isolated Mg adatom at the A step of stepped Al(111) (square microfacet)
functional: transition-state theory on RPBE with r2SCAN+rVV10's prefactor
remark: the same calculation in r2SCAN+rVV10 missed its lab check on barriers; only a scale, as the barrier is under 3 kT
rate constant k(400 °C) per path for descent of the step by hopping: 1.2e+11 s⁻¹

isolated Cr adatom at the A step of stepped Ni(111) (square microfacet)
functional: transition-state theory on r2SCAN+rVV10 with RPBE's prefactor
remark: this method missed its lab check on barriers
rate constant k(25 °C) per path for descent of the step by hopping: 1300 s⁻¹
rate constant k(100 °C) per path for descent of the step by hopping: 86000 s⁻¹
rate constant k(250 °C) per path for descent of the step by hopping: 1.1e+07 s⁻¹
rate constant k(400 °C) per path for descent of the step by hopping: 1.5e+08 s⁻¹

isolated Sn adatom at the A step of stepped Zn(0001) (square microfacet)
functional: transition-state theory on r2SCAN+rVV10
remark: this method missed its lab check on barriers
rate constant k(25 °C) per path for descent of the step by hopping: 250 s⁻¹
rate constant k(100 °C) per path for descent of the step by hopping: 24000 s⁻¹
rate constant k(250 °C) per path for descent of the step by hopping: 4.4e+06 s⁻¹
rate constant k(400 °C) per path for descent of the step by hopping: 8e+07 s⁻¹

one adsorbed nickel atom at a step with a triangular microfacet (B type) on the (111) surface of copper
functional: transition-state theory on PBEsol with r2SCAN+rVV10's prefactor
remark: the same calculation in r2SCAN+rVV10 missed its lab check on barriers
rate constant k(25 °C) per path for descent of the step by hopping: 0.22 s⁻¹
rate constant k(100 °C) per path for descent of the step by hopping: 92 s⁻¹
rate constant k(250 °C) per path for descent of the step by hopping: 89000 s⁻¹
rate constant k(400 °C) per path for descent of the step by hopping: 4e+06 s⁻¹

a single Zr adatom at an A step (with a square microfacet) of Ag(111)
functional: transition-state theory on PBEsol with r2SCAN+rVV10's prefactor
remark: the same calculation in r2SCAN+rVV10 missed its lab check on barriers; the adatom is metastable, as it's lower once it enters or rearranges the surface; functionals disagree on its spin
rate constant k(25 °C) per path for descent of the step by hopping: 0.00032 s⁻¹
rate constant k(100 °C) per path for descent of the step by hopping: 0.47 s⁻¹
rate constant k(250 °C) per path for descent of the step by hopping: 1900 s⁻¹
rate constant k(400 °C) per path for descent of the step by hopping: 190000 s⁻¹

single Al adatom at a close-packed step on vicinal Nb(110)
functional: transition-state theory on RPBE with PBEsol's prefactor
remark: the same calculation in r2SCAN+rVV10 missed its lab check on barriers; the slab's magnetism may be an artefact
rate constant k(25 °C) per path for descent of the step by hopping: 0.015 s⁻¹
rate constant k(100 °C) per path for descent of the step by hopping: 13 s⁻¹
rate constant k(250 °C) per path for descent of the step by hopping: 27000 s⁻¹
rate constant k(400 °C) per path for descent of the step by hopping: 1.9e+06 s⁻¹

isolated Zr adatom at the A step of stepped Pt(111) (square microfacet)
functional: transition-state theory on RPBE with PBEsol's prefactor
remark: the same calculation in r2SCAN+rVV10 missed its lab check on barriers; the adatom is metastable, as it's lower once it enters or rearranges the surface
rate constant k(25 °C) per path for descent of the step by hopping: 0.0012 s⁻¹
rate constant k(100 °C) per path for descent of the step by hopping: 1.4 s⁻¹
rate constant k(250 °C) per path for descent of the step by hopping: 4600 s⁻¹
rate constant k(400 °C) per path for descent of the step by hopping: 400000 s⁻¹

isolated Al adatom at the A step of stepped Co(0001) (square microfacet)
functional: transition-state theory on r2SCAN+rVV10 with RPBE's prefactor
remark: this method missed its lab check on barriers
rate constant k(25 °C) per path for descent of the step by hopping: 5.2 s⁻¹
rate constant k(100 °C) per path for descent of the step by hopping: 1100 s⁻¹
rate constant k(250 °C) per path for descent of the step by hopping: 470000 s⁻¹
rate constant k(400 °C) per path for descent of the step by hopping: 1.4e+07 s⁻¹